At the HSE06 hybrid DFT level, a defect pair of silver replacing zinc and aluminum replacing zinc in wurtzite ZnO (P6$_{3}$mc) (charge +1, spin 1/2, about C1 symmetry, nucleus: Zn with 4 O at 1.96 to 1.99 Å, 3.36 Å from the atom with the most spin) (remark: the isotropic part lacks core polarization) shows an isotropic part of the zinc-67 hyperfine coupling of -6.45 MHz and a Zn-67 anisotropic HFCC A$_{dip}$ (A∥ = A$_{iso}$ + 2A_dip) of 0.77 MHz.
According to DD-PBE0 on HSE06 geometries, a defect pair of zinc replacing aluminum and zinc replacing aluminum in α-Al$_{2}$O$_{3}$ (charge -1, spin 1/2, about C1 symmetry, nucleus: Zn with 6 O at 1.93 to 2.16 Å, part of the defect, 1.96 Å from the atom with the most spin) (remark: HSE06, which gave the structure, may spread the hole too far; the isotropic part lacks core polarization) has an isotropic part of the zinc-67 hyperfine coupling of -28.0 MHz and a Zn-67 anisotropic HFCC A$_{dip}$ (A∥ = A$_{iso}$ + 2A_dip) of 6.11 MHz.